Calculated properties

Formula & Symmetry & Method & α_e & Electron polaron binding energy [meV] & Polaronic electron mass [m_0] & α_h & E_b (hole polaron) [meV] & Hole polaron effective mass [m_0] \\
\hline
Bi2In4S9 & P2_1/m, #11 & r²SCAN+rVV10 and r²SCAN & 1.27 & 32 & 0.43 & 2.69 & 71 & 2.8 \\